First-principles data

orthorhombic ordered Hg0.25Zn0.75Te [#25] was studied in PET-OMat-S (machine-learned potential), where its B0 equals 40 GPa.
Within PBEsol, MoPt2 [Cmmm] is found to have an electronic density of states near the Fermi level (within about 0.4 eV) of 0.816 states/eV per atom.
Within BLYP+D3, rhombohedral Na3LuCl6 [#148] (remark: doubtful) is found to have a me* of 2.09 mₑ.
A two-dimensional (2D) nanosheet of monoclinic HfSnPtSe6 [#8] (2 layers) was studied in HSEsol (remark: doubtful), where its IP equals 6.17 eV.
Within PBEsol, a tetragonal RhCo3(110) slab [#123] (5.4 Å film) is found to have a vacuum work function of 4.92 eV.
A neutral oxygen vacancy (VO) (site 2 of 2) in rhombohedral YScO3 [#146] (30-atom cell) was studied in HSE06, where its average nearest-neighbor outward relaxation at the defect site equals 0.060 Å and its greatest distance moved by any host atom equals 0.122 Å.
a tetragonal AuAg2In(100) slab [#119] (4.2 Å film) was studied in MS1, where its vacuum work function equals 4.29 eV.
Within MGGAC, a copper-on-cobalt substitution (CuCo) in Heusler Co2FeSi (1 in 16) is found to have an electronic density of states near the Fermi level (within about 0.4 eV) of 0.252 states/eV per atom, a spin polarization near EF of 11.16 %, a total spin magnetic moment of the cell of 45.98 Bohr magnetons and a largest on-site spin moment of 3.143 Bohr magnetons.